Simulation summary

the gas-phase protolysis In(CH3)3 + HBr → In(CH3)2Br + CH4 | ωB97X-D3(BJ) | newly formed In–Br bond distance in product 1: 2.49 Å | BO_Mayer(In–Br) of the new bond in product 1: 0.93 | Hirshfeld partial charge on the In atom of the first product: 0.59 e | length of the newly formed H–C bond in the second product: 1.10 Å | Mayer bond order (MBO) of the newly formed H–C bond in the second product: 1.00